{"compound": "hydroxylated β-Ga2O3(010), with 5.8 terminal OH and 5.8 bridging OH per nm²", "system": "Ga atom (in C4H10GaO3; bonded to 2 C, and to 2 O of the surface) of the adsorbed product of the step O-GaEt2* + O3 → O-GaEt(CH2CH2-OOOH)* (earlier: GaEt3 binds at O-H and loses Et as C2H6), coverage 0.73 per nm²", "method": "r2SCAN ΔSCF on r2SCAN+rVV10 geometries", "remark": "its lab check passed, but had no case like this; its calibration, in a metal, may not carry over; the product may have lower forms", "Ga 2p3/2 core-level binding energy (CLBE, from the surface's pre-adsorption vacuum level, aligned to one measured peak) [eV]": 1122.04}